Computed values

a-Ta2O5 (4.7 OH/nm²), reaction O-H* + MoF6 → O-MoF5* + HF, 1.27 nm² cell / HSE06-D3(BJ)//r2SCAN+rVV10 (remark: r2SCAN+rVV10 missed its lab check on barriers; a lower path may exist; a proton moves first, over the path's highest saddle; one patch of a glass that a learned potential made; the slab has a lower form) / transition-state energy of a proton's move on adsorption (relative to the separated reactants): -0.75 eV